First-principles data

With rev-vdW-DF2, we obtain for the reaction N(CH3)2* → CH3NCH2* + H* on Si-terminated Mo3Si(110) a breaking C-H bond distance at the TS of 1.56 Å, an imaginary frequency of the transition state (magnitude, rigid slab) of 1011 cm⁻¹, a q_Bader(ads) at the TS of -0.97 e and a change in forward activation energy on including zero-point energy of -0.16 eV.
With PBEsol, we obtain for a TiO2/SiO2 superlattice (rutile phase, (110) stacking) (1 and 3 cation planes in turn, stress-free, space group Pmm2) (remark: not checked against measurements; its symmetry isn't settled) a lowest optical phonon frequency at q = 0 (48-atom cell, no non-analytic correction) of 12 cm⁻¹ and a maximum zone-center optical frequency ω_max for the 48-atom cell excluding LO-TO splitting of 972 cm⁻¹.
Calculations on the gas-phase protolysis TiF4 + H2O2 → Ti(OOH)F3 + HF with CCSD(T)//ωB97X-D3(BJ) (remark: the same calculation in ωB97M-V missed its lab check on transition metals' reaction enthalpies) yield a ΔH_rxn at 298 K of 9.8 kJ mol⁻¹.
Calculations on the transition state of the gas-phase oxidative addition PtCl2(CO) + CH4 → PtH(CH3)Cl2(CO) (singlet path) with ωB97X-D3(BJ) yield an imag. freq. (abs. value) of 698 cm⁻¹ and a Σq_Hirshfeld (atoms of reactant 1) of -0.06 e.
With r²SCAN-D4//ωB97X-D3(BJ), we obtain for the gas-phase silylation Cu(P(CH3)3)Cp + SiH4 → Cu(P(CH3)3)(SiH3) + CpH (remark: not checked against measurements) a ΔH_rxn at 298 K of 91.4 kJ mol⁻¹.
Calculations on the fragmentation of gas-phase WCl(OH)⁺ to OH⁺ and neutral WCl with ωB97M-V//ωB97X-D3(BJ) (remark: not checked against measurements) yield a ΔE_diss(0 K) of 10.54 eV.
With HSE06 ΔSCF on r²SCAN geometries, we obtain for substitutional aluminum on the gallium site adjacent to an oxygen interstitial in InGaZnO4 (indium gallium zinc oxide) (P2/m) (Ga and Zn ordered in rows, charge 0, on the O site with 1 Ga at 1.94 Å and 3 In at 2.21 to 2.23 Å, atom: O with 1 Al at 1.84 Å, 2 Zn at 1.97 Å, 1 Ga at 2.01 Å and 1 O at 2.37 Å, 1.8 Å from the defect) (remark: such values missed their lab check) a ΔEB(O 1s) relative to the same site in the perfect lattice of -0.05 eV and an O 1s core-level binding energy shift relative to the average over O sites in the perfect crystal of 0.01 eV.
Calculations on non-polar orthorhombic (Pbcn) HfO2 with Gd on 3.12% of the cation sites, Sc on 3.12% of the cation sites and compensating vacancies on 1.56% of the O sites (stress-free, one quasi-random Hf30GdScO63 cell) with r²SCAN+rVV10 (remark: not checked against measurements) yield a shortest lattice parameter of the pseudocubic cell of 4.951 Å, a median of the three pseudocubic lattice parameters of 5.187 Å and a longest cell edge in the pseudocubic setting of 5.631 Å.
With rev-vdW-DF2, we obtain for PH3 on clean Mo(110) (intact molecule, surface coverage 0.89 nm^-2) (remark: the same calculation in r2SCAN+rVV10 missed its lab check; at best metastable, as a reacted form is lower in r2SCAN+rVV10) an adsorption energy E_ads (negative = exothermic) of -0.45 eV.
With r²SCAN+rVV10, we obtain for the reaction WF6 → WF5* + F* at a full inhibitor layer of acetic acid (bound by AcOH + OH* → C2H3O2* + H2O; 3.4 per nm²) on amorphous SiO2 with 4.1×10¹⁴ OH/cm² (1.45 nm² periodic slab model) (remark: one patch of a glass that a learned potential made; the slab has a lower form) a Bader charge of the reacting Si atom at the transition state of 3.37 e, a Bader charge of the reacting O atom at the transition state of -1.37 e, a Bader charge of the reacting W atom at the transition state of 3.45 e and a Bader charge of the reacting F atom at the transition state of -0.85 e.
Calculations on the aqueous Sc(OH)F(H2O)-OSc(OH)2(H2O) + HF + H3O⁺ reaction (Sc–O cleavage, Sc2O3 cluster model) (explicit solvation by 3 extra waters, 1 molar etchant in preassociated form, bond from metal to entering group formed first) with B3LYP-D4/C-PCM (remark: this method missed its lab check; the metal has fewer neighbors than in many solids, so may react far more easily than its film; the metal may hold too few waters; ωB97M-V's barriers on metals are below measured ones; forms with a further bridge, which can be much lower, were left out) yield a ΔG at 25 °C from the lower to the upper of the two points defining the ωB97M-V barrier of 43.5 kJ mol⁻¹.
Calculations on ZrO2 in the polar orthorhombic (Pca2₁) phase with anion-site N (3.12%) and compensating vacancies on 1.56% of the O sites (zero external stress, Zr32O61N2 periodic cell, one domain, index 1 for the long axis and 3 for the polar axis, pointing along P relative to fluorite) with HSE06 (remark: not checked against measurements) yield an elastic constant C44 of 85 GPa, an elastic constant C55 of 79 GPa and an elastic constant C66 of 113 GPa.